Compound	Symmetry	Functional	Volume-normalised absorption cross-section of a small spherical particle in water over 400–700 nm [μm²/μm³]	Volume-normalised absorption cross-section of a small spherical particle in water over 700–1350 nm [μm²/μm³]
MgPd5As2	C2/m, #12	DFT-r2SCAN	20	5.3
Ba2PtGa3	Fmmm, #69	DFT-r2SCAN	29	5.4
AgZn4Ga5	C2/m, #12	DFT-r2SCAN	5.5	1.7
Zr2B	Cmcm	DFT-r2SCAN	17	5.3
Sr2CaAl2Sb4	C2/m	r2SCAN+rVV10	6.9	1.3
YAg2Zn3	P6/mmm, #191	DFT-r2SCAN	25	4.7
Y3Pt8Cu	R3m, #160	DFT-r2SCAN	14	5.6
ScTaCo4	F-43m, #216	DFT-r2SCAN	11	3.5
La6Mg23C	Fm-3m, #225	DFT-r2SCAN	16	3.5
CaAg2InS4	I-42m, #121	DFT-r2SCAN	5.2	12
CuNiSe4	C2/m, #12	DFT-r2SCAN	18	3.5
Pd2Zn3Al2	C2/m, #12	DFT-r2SCAN	15	4.3
Ti2Ni9Sb	P4/mmm, #123	DFT-r2SCAN	10	2.4
Hf4RuRh3	P4/mmm	DFT-r2SCAN	17	7.7
Sc4TcTl3	P4/mmm, #123	DFT-r2SCAN	12	5.2
Y4Ru3Au	P4/mmm	DFT-r2SCAN	20	5.8
PtCu6Zn	P4/mmm, #123	DFT-r2SCAN	23	2.7
RuIr	P-6m2, #187	DFT-r2SCAN	6.3	2.9
CaSc2Pd4Zn	R-3m, #166	DFT-r2SCAN	27	6.7
Hf2TiIn	P4/mmm, #123	DFT-r2SCAN	12	4.7
Ti5TaFe4	P4/mmm	DFT-r2SCAN	7.7	3.3
LaAuAl6	P4/mmm	DFT-r2SCAN	11	4.7
HfTiCAs	P-6m2, #187	DFT-r2SCAN	12	7.4
Y4ZnN3	P63/mmc	DFT-r2SCAN	20	15